DFT results

When Hᵢ in sapphire (alumina) (charge 0, spin 1/2, about S6 symmetry, nucleus: O with 4 Al at 1.86 to 1.97 Å, 4.64 Å from the atom with the most spin, mean of 6 alike) is calculated with r²SCAN on HSE06 geometries (remark: this charge is never the stable one), the quadrupole coupling eQVzz/h of ¹⁷O is 2.23 MHz and the net spin on the atom (in its Voronoi cell) is 0.002 electrons.